DFT results

r²SCAN+rVV10 predicts that rhombohedral gallium borate (10-11) on top of tetragonal HgCdTe2(100) [zincblende (110)] has a W_sep of 0.38 J/m², a closest atomic contact across the interface of 2.20 Å and an interfacial dipole of -0.28 eV.
r²SCAN+rVV10 predicts that cubic niobium-germanium(111) on top of trigonal Ho2O2Se(0001) (remark: this method failed a lab check: work of separation) has a W_sep of 1.95 J/m².
r²SCAN+rVV10 gives I4/mcm W2B(001) on P6/mmm ThIr5(10-10) a W_sep of 5.30 J/m², a closest atomic contact across the interface of 2.40 Å and a work function difference (W2B minus ThIr5) of -0.37 eV.
r²SCAN+rVV10 predicts that α-BaCu2S2(001) on top of orthorhombic barium zinc oxysulfide (010) has a W_sep of 0.68 J/m², a closest atomic contact across the interface of 2.28 Å and an interfacial dipole of 0.68 eV.
r²SCAN+rVV10 gives R-3m Bi(0001) on P6/mmm ThNi2(10-11) a W_sep of 1.52 J/m², a closest atomic contact across the interface of 2.63 Å and a work function difference (Bi minus ThNi2) of 0.73 eV.
r²SCAN+rVV10 gives cubic cadmium selenide (110) on top of rhombohedral Ga7Te10(01-12) a W_sep of 0.45 J/m², a closest atomic contact across the interface of 2.45 Å and an interfacial dipole of -0.27 eV.
r²SCAN+rVV10 gives iridium(001)/Sn-terminated strontium stannate (010) (remark: this method failed a lab check: a work of adhesion's change between two substrates) a W_sep of 2.37 J/m², a min(W_sep, 2γ_metal) of 2.37 J/m² and a wetting angle of 109 °.
r²SCAN+rVV10 gives cubic LaMg(110) on top of rhombohedral barium hexafluorogermanate (11-20) (remark: this method failed a lab check: work of separation) a W_sep of 0.45 J/m².